1. rock salt sodium chloride in No. 225: WC conduction-band effective mass 0.39 m0
2. orthorhombic NdOBr (neodymium oxybromide) in No. 67, -0.75% uniaxial strain along [100]: DFT-PBEsol (remark: doubtful: the gap is so narrow that the bands may be inverted) conduction-band effective mass 4.86 m0
3. tetragonal Cs₂PbSnI₆ in No. 83, -3.6% biaxial strain in the (001) plane, other dimensions held: DFT-PBE conduction-band effective mass 0.11 m0
4. rhombohedral ordered Sc₀.₈In₀.₂N in No. 166: LAK conduction-band effective mass 0.44 m0
5. monoclinic YAlTaNbO₈ in No. 3, on the lattice of YScTaNbO8: DFT-PBEsol (remark: doubtful) conduction-band effective mass 2.93 m0
6. monoclinic LaScBr₄Cl₂ in No. 6, +1.5% uniaxial strain along [001], other dimensions held: DFT-PBEsol (remark: doubtful: it relaxed to a cell whose proportions differ from the given one's by over 8%) conduction-band effective mass 1.92 m0
7. hexagonal WSeTe in No. 186, +2% uniaxial strain along [11-20], other dimensions held: PBE+D3(BJ) (remark: doubtful) conduction-band effective mass 0.46 m0
8. monoclinic In₅Ga₃Se₅S₃ in No. 6, +2% biaxial strain in the (001) plane: r2SCAN+D3(BJ) conduction-band effective mass 0.14 m0
9. kesterite Ag₂ZnSiSe₄: DFT-r2SCAN conduction-band effective mass 0.14 m0
10. AlIn₄GaTe₃Se₃, isolated sheet, +0.75% biaxial strain in its plane: DFT-r2SCAN conduction-band effective mass 0.16 m0
11. trigonal PbZnS₂ in No. 156: revPBE conduction-band effective mass 0.46 m0
12. ScGaN2 in R-3m: optB88-vdW conduction-band effective mass 0.53 m0